DFT-PBEsol predicts that Au self-diffusion along the Σ7 (321)[-111] symmetric tilt grain boundary in fcc Au (remark: the same calculation in r2SCAN missed its lab check) has an Au vacancy migration energy along [-111] of 0.26 eV, an Au vacancy migration energy along [1-45] of 0.44 eV and a migration energy of the Au self-interstitial atom (SIA) in the [-111] direction of 0.42 eV.